formula  symmetry  case  functional  remark  result  measured
B₃CW₆  Amm2, No. 38  -  MACE-MPA-0 (machine-learned potential)  -  heat of formation -0.11 eV atom⁻¹  -
strontium calcium nitride SrCaN₁₂  F222, No. 22  -  rev-vdW-DF2  -  heat of formation -0.25 eV atom⁻¹  -
white tin (elemental tin)  -  -  PBEsol+SOC  -  density of states within about 0.2 eV of the Fermi energy 0.482 states/eV per atom; average Fermi velocity 12.30 10⁵ m/s  -
titanium cobalt germanide TiCoGe  P6̄2m, No. 189  +1.2% biaxial strain parallel to (0001)  BEEF-vdW  doubtful: the average over energy may be far from the value at the Fermi level itself, and can even change the other way  density of states within about 0.2 eV of the Fermi energy 0.808 states/eV per atom  -
scandium bismuth oxide ScBiO₄  Cmmm, No. 65  -  r2SCAN  -  bulk modulus K 165 GPa  -
germanium(II) telluride  R3̄m, No. 166  -  LDA  -  density of states within about 0.2 eV of the Fermi energy 0.087 states/eV per atom  -
AlB₃N₃P  Cm, No. 8  -  PET-OMat-S (machine-learned potential)  -  modulus of rigidity (Hill average) 84.56 GPa; E_VRH 215.6 GPa; Poisson's ratio (Hill) 0.275; isotropic aggregate V_P 9.980 km/s; isotropic aggregate V_S 5.560 km/s; Debye temperature (elastic) 854.2 K  -
Hf-Zr-Cu compound HfZrCu₂  P4mm, No. 99  -  HSE06  -  lowest zone-center optical phonon frequency (negative if imaginary) 126.6 1/cm  -
Ba₉Se₂Te  C2/m, No. 12  -  PET-OMAD-S (machine-learned potential)  -  isotropic aggregate V_S 1.197 km/s; Debye temperature (elastic) 106.3 K  -
Ge6S2Se3Te  P2/m  -  r2SCAN  -  mass density 5.432 g/cm³; average nearest-neighbor distance ⟨d_NN⟩ 2.771 Å; a 6.853 Å; b-axis length 3.970 Å; lattice parameter c 9.712 Å; β angle of the conventional unit cell 90.06 deg  -
ZnPbBi2  I-42d  -  r2SCAN+SOC  -  heat of formation 0.07 eV atom⁻¹  -
H₂Rb₂Te  C2/c, No. 15  +0.8% biaxial strain parallel to (100)  r2SCAN  -  lowest zone-center optical phonon frequency (negative if imaginary) -69.22 1/cm; one-third of the trace of the high-frequency dielectric tensor 3.263; mean long-wavelength refractive index 1.806  -
La-Rh-Au compound La₂RhAu  R3m, No. 160  -  PBEsol  -  density of states within about 0.2 eV of the Fermi energy 0.560 states/eV per atom; average Fermi velocity 3.235 10⁵ m/s; modulus of rigidity (Hill average) 20.61 GPa; E_VRH 56.11 GPa; elastic stiffness coefficient c11 85.40 GPa; elastic stiffness coefficient c12 53.75 GPa  -
Sr2AsI  R-3m  +3% uniaxial strain along [1-100], other dimensions held  CHGNet 0.3.0+D3(BJ) (machine-learned potential)  -  strain energy per atom 4.316 meV/atom; σ_uniaxial (tensile > 0) 1.301 GPa  -
AsAu₂S₄Zn  I4̄2m, No. 121  -  WC  -  density of states within about 0.2 eV of the Fermi energy 0.384 states/eV per atom  -
rock-salt zinc monosulfide  -  -  HSE06  -  computed smallest valence-to-conduction band gap at the same k-point 3.501 eV  ZnS (sphalerite, F-43m): band gap 3.6 eV
Hf-Ru-Al compound HfRu₂Al  R3̄m, No. 166  -  MS2  -  computed band gap 0.00 eV  -
indium gallium aluminum nitride In₃Ga₂AlN₆  Pmm2, No. 25  -  PBEsol  -  modulus of rigidity (Hill average) 74.37 GPa; E_VRH 193.4 GPa; Poisson's ratio (Hill) 0.300; empirical Vickers hardness estimate 11.23 GPa; isotropic aggregate V_P 6.442 km/s  -
Cd₈SeTe₇  P4̄m2, No. 115  -  PBEsol  -  elastic stiffness coefficient c13 36.70 GPa; elastic stiffness coefficient c33 53.54 GPa; elastic stiffness coefficient c44 19.96 GPa; Poisson's ratio (Hill) 0.349; isotropic aggregate V_P 3.250 km/s; isotropic aggregate V_S 1.565 km/s  -
GaAl4As5  Imm2  -  PBEsol  -  computed smallest valence-to-conduction band gap at the same k-point 1.384 eV  -
Ti3Zn  I4/mmm  -  r2SCAN  -  heat of formation -0.11 eV atom⁻¹  -
Mg-Pd-Ga compound MgPdGa  P6̄m2, No. 187  -  PBEsol  -  Debye temperature (elastic) 330.0 K  -
Cu-Ir-Hg compound Cu₂IrHg  P4/mmm, No. 123  -  r2SCAN  -  lowest zone-center optical phonon frequency (negative if imaginary) 92.93 1/cm  -
AlInGa2N2As2  Pm  -  r2SCAN  -  lowest zone-center optical phonon frequency (negative if imaginary) 78.49 1/cm  -
Zr-Ir-Cu-Al compound ZrIrCuAl  F4̄3m, No. 216  -  mBEEF  -  cell volume per atom 15.3 Å³ per atom  -
PdAuMg  I4mm  -  r2SCAN  -  density of states within about 0.2 eV of the Fermi energy 0.316 states/eV per atom; average Fermi velocity 8.536 10⁵ m/s; direction-averaged Drude plasma frequency 6.447 eV; intraband plasma energy for polarisation parallel to the basal plane 6.046 eV; Drude ħω_p (c-axis component) 7.181 eV; direction-averaged ρλ 11.34 10⁻¹⁶ Ω m²  -
Ga₅InSe₃Te₃  Cm, No. 8  -  r2SCAN+D3(BJ)  without LO-TO splitting  maximum zone-center phonon frequency (no LO-TO splitting) 293 1/cm  -
GeSiC2  P-4m2  +1.2% biaxial strain in the (001) plane  PBEsol  -  cell volume per atom 11.3 Å³ per atom  -
ZnPdCu2  P4/mmm  -  LDA  -  cell volume per atom 12.2 Å³ per atom  -
rhombohedral LaAlO3  R-3c  -  HSE06  -  computed smallest valence-to-conduction band gap at the same k-point 5.401 eV  band gap 5.6 eV (perovskite)
orthorhombic chromium monoboride  -  +2.25% shear, axes [001] and [010]  PBEsol  without LO-TO splitting  maximum zone-center phonon frequency (no LO-TO splitting) 841 1/cm  -
BaMgZnAl  F-43m  at 1.5 GPa  LDA  without LO-TO splitting  maximum zone-center phonon frequency (no LO-TO splitting) 210 1/cm  -